First-principles data

Q: What does r2SCAN+rVV10 give for SiH<sub>2</sub>I<sub>2</sub> on clean Ni(111) (coverage 1.20 per nm², reacted: split into SiH2 (on Ni) and 2 × I (on Ni), 2 I-Si bonds opened) (remark: this method missed its lab check; other products may be lower)?
A: The reactive adsorption energy from the gas (negative if exothermic) is -4.24 eV.

Q: What does r2SCAN+rVV10 give for benzotriazole adsorbed on bare monoclinic HfO2(-111) (coverage 0.76 per nm², reacted: split into C6H4N3 (on Hf) and H (on O), 1 N-H bond opened) (remark: other products may be lower)?
A: The reactive adsorption energy from the gas (negative if exothermic) is -2.60 eV.

Q: What does HSE06-D3//r2SCAN+rVV10 give for SiH2(NHtBu)2 adsorbed on bare wurtzite ZnO(10-10) (coverage 0.54 per nm², reacted: split into SiC8H21N2 (on O and Zn) and H (on Zn), 1 Si-H bond opened) (remark: not checked against measurements; other products may be lower)?
A: The reactive adsorption energy from the gas (negative if exothermic) is -3.20 eV.

Task: estimate the r2SCAN+rVV10 result for Zr(NEtMe)4 adsorbed on hydroxylated rutile SnO2(110), with 4.7 terminal OH and 4.7 bridging OH per nm² (coverage 0.58 per nm², reacted: ZrC12H33N4 (with H from the surface, on O)) (remark: not checked against measurements; depends on the slab's thickness; other products may be lower).
Answer: reactive adsorption energy from the gas (negative if exothermic) -2.29 eV

Q: What does HSE06-D3//r2SCAN+rVV10 give for Hf(NMe2)4 adsorbed on amorphous Ta2O5 with 4.7 OH per nm² (coverage 0.79 per nm², reacted: HfC8H26N4 (with H2 from the surface, on O)) (remark: not checked against measurements; one small patch, and a learned potential made the glass; the surface is metastable, as it has a lower form; other products may be lower)?
A: The reactive adsorption energy from the gas (negative if exothermic) is -4.33 eV.

Q: What does ωB97M-V//r2SCAN+rVV10 give for MoO<sub>2</sub>Cl<sub>2</sub>-adsorbed slab of hydroxylated tetragonal SrTiO<sub>3</sub>(001), SrO-ended, with 3.3/nm² OH bridging pairs of Sr and 3.3/nm² lattice OH (coverage 0.83 per nm², reacted: split into MoO2Cl (on O and Sr) and Cl (on Sr), 1 Mo-Cl bond opened) (remark: not checked against measurements; the real surface's reconstruction is left out; the surface is metastable, as it has a lower form; other products may be lower)?
A: The reactive adsorption energy from the gas (negative if exothermic) is -3.42 eV.

Task: estimate the r2SCAN+rVV10 result for Hf(NMe2)4 adsorbed on Ge(100)-(2×1), with one SH and one H on each dimer, and every SH on the same side of the row (coverage 0.78 per nm², reacted: HfC8H25N4 (with H from the surface, on S)) (remark: not checked against measurements; other products may be lower).
Answer: reactive adsorption energy from the gas (negative if exothermic) -1.54 eV

Task: estimate the rev-vdW-DF2 result for EtSH adsorbed on bare Nb(110) (coverage 0.81 per nm², reacted: split into C2H5S (on Nb) and H (on Nb), 1 S-H bond opened) (remark: the same calculation in r2SCAN+rVV10 missed its lab check; other products may be lower).
Answer: reactive adsorption energy from the gas (negative if exothermic) -3.84 eV

Task: estimate the RPBE-D3//r2SCAN+rVV10 result for BCl<sub>3</sub> adsorption on GaAs(110) bearing Ga–OH and As–H terminations, one per top atom (coverage 0.74 per nm², reacted: split into BOHCl2 (with OH from the surface, unbound) and Cl (on Ga), 1 B-Cl bond opened) (remark: not checked against measurements; the surface is metastable, as it has a lower form; other products may be lower).
Answer: reactive adsorption energy from the gas (negative if exothermic) -2.13 eV

Q: What does r2SCAN+rVV10 give for EtOH adsorbed on bare amorphous Al2O3 (coverage 0.90 per nm², reacted: split into C2H5O (on Al) and H (on O), 1 O-H bond opened) (remark: not checked against measurements; one small patch, and a learned potential made the glass; other products may be lower)?
A: The reactive adsorption energy from the gas (negative if exothermic) is -2.26 eV.

Task: estimate the rev-vdW-DF2//r2SCAN+rVV10 result for MoF<sub>6</sub> on Si<sub>0.5</sub>Ge<sub>0.5</sub>(100) whose Si–Ge dimers carry OH on Si and H on Ge, alternating sides along the row (coverage 0.82 per nm², reacted: split into MoF5 (on Ge) and F (on Si), 1 Mo-F bond opened) (remark: not checked against measurements; one random arrangement of the alloy; other products may be lower).
Answer: reactive adsorption energy from the gas (negative if exothermic) -1.12 eV

Q: What does ωB97M-V//r2SCAN+rVV10 give for Si<sub>2</sub>H<sub>6</sub> adsorbate on a clean GaN(10-10) substrate (coverage 1.01 per nm², reacted: split into Si2H4 (on N) and 2 × H (on Ga), 2 Si-H bonds opened) (remark: not checked against measurements; other products may be lower)?
A: The reactive adsorption energy from the gas (negative if exothermic) is -4.60 eV.

Q: What does ωB97M-V//r2SCAN+rVV10 give for CF<sub>2</sub> on the fluorinated (111) surface of bixbyite Y<sub>2</sub>O<sub>3</sub> carrying 9.3 F atoms per nm² (coverage 0.52 per nm², reacted: split into CF (on O and Y) and F (on Y), 1 C-F bond opened) (remark: not checked against measurements; one of several forms of this termination; other products may be lower)?
A: The reactive adsorption energy from the gas (negative if exothermic) is -2.28 eV.

Q: What does r2SCAN+rVV10 give for atomic N adsorbed on β-Si3N4(0001) with 6.0 Cl and 6.0 NH per nm² (coverage 0.67 per nm², reacted: NCl (with Cl from the surface, on Si)) (remark: not checked against measurements; other products may be lower)?
A: The reactive adsorption energy from the gas (negative if exothermic) is -1.64 eV.

Task: estimate the r2SCAN+rVV10 result for CO on clean Si(111)-(2×2) with adatoms and rest atoms (coverage 0.65 per nm², reacted: its C on 2 Si, inserted into a surface bond, and in the surface 1 Si-Si bond opened) (remark: this method missed its lab check; other products may be lower).
Answer: reactive adsorption energy from the gas (negative if exothermic) -0.67 eV

Task: estimate the r2SCAN+rVV10 result for Zr(NEtMe)4 adsorbed on hydroxylated β-Ga2O3(010), with 5.8 terminal OH and 5.8 bridging OH per nm² (coverage 0.49 per nm², reacted: ZrC12H34N4 (with H2 from the surface, on O)) (remark: not checked against measurements; other products may be lower).
Answer: reactive adsorption energy from the gas (negative if exothermic) -2.86 eV

Task: estimate the ωB97M-V//r2SCAN+rVV10 result for adsorbed XeF<sub>2</sub> on fluorinated bixbyite-phase In<sub>2</sub>O<sub>3</sub>(111) with a bridging F density of 3.4 nm⁻² (coverage 0.56 per nm², reacted: split into XeF (on O) and F (on In), 1 Xe-F bond opened) (remark: not checked against measurements; other products may be lower).
Answer: reactive adsorption energy from the gas (negative if exothermic) -1.05 eV

Q: What does HSE06-D3//r2SCAN+rVV10 give for Hf(NMe2)4 adsorbed on AlN(0001), with OH on three in four of the top Al atoms and H2O on the rest (coverage 1.00 per nm², reacted: HfC8H26N4 (with H2 from the surface, on O), 1 C-H bond opened and 1 N-H bond formed) (remark: not checked against measurements; the slab has an unscreened polarization field; the surface is metastable, as it has a lower form; other products may be lower)?
A: The reactive adsorption energy from the gas (negative if exothermic) is -2.11 eV.

Task: estimate the HSE06-D3//r2SCAN+rVV10 result for O<sub>2</sub> on 4H-SiC(000-1) terminated by one H atom per surface C atom (coverage 1.02 per nm², reacted: O2H (with H from the surface, on C)) (remark: not checked against measurements; other products may be lower).
Answer: reactive adsorption energy from the gas (negative if exothermic) -0.20 eV

Task: estimate the rev-vdW-DF2 result for SiH2(NEt2)2 adsorbed on bare Pt(111) (coverage 0.60 per nm², reacted: split into SiC8H20N2 (on Pt) and 2 × H (on Pt), 2 Si-H bonds opened) (remark: the same calculation in r2SCAN+rVV10 missed its lab check; other products may be lower).
Answer: reactive adsorption energy from the gas (negative if exothermic) -4.22 eV

Task: estimate the ωB97M-V//r2SCAN+rVV10 result for Cl2 adsorbed on bare In0.5Ga0.5As(110) (coverage 0.69 per nm², reacted: split into Cl (on In) and Cl (on As), 1 Cl-Cl bond opened) (remark: the same calculation in r2SCAN+rVV10 missed its lab check; the alloy is an ordered stand-in; other products may be lower).
Answer: reactive adsorption energy from the gas (negative if exothermic) -3.36 eV

Q: What does rev-vdW-DF2 give for ZrCl<sub>4</sub> on TiN(111) capped by 1 ML F in the N lattice sites of the next layer (coverage 1.08 per nm², reacted: split into ZrCl3 (on F) and Cl (on Ti), 1 Zr-Cl bond opened) (remark: not checked against measurements; an idealized termination; other products may be lower)?
A: The reactive adsorption energy from the gas (negative if exothermic) is -0.27 eV.

Task: estimate the HSE06-D3//r2SCAN+rVV10 result for NH<sub>2</sub> adsorbed on an α-cristobalite SiO<sub>2</sub>(101) slab carrying 4.9 Cl per nm² (coverage 0.61 per nm², reacted: its N on 1 Si, Cl came loose from the slab, and in the surface 1 Si-Cl bond opened) (remark: not checked against measurements; other products may be lower).
Answer: reactive adsorption energy from the gas (negative if exothermic) -0.72 eV

Q: What does vdW-DF2 give for XeF2 adsorbed on bare Ta(110) (coverage 0.81 per nm², reacted: split into Xe (unbound) and 2 × F (on Ta), 2 Xe-F bonds opened) (remark: the same calculation in r2SCAN+rVV10 missed its lab check)?
A: The reactive adsorption energy from the gas (negative if exothermic) is -8.00 eV.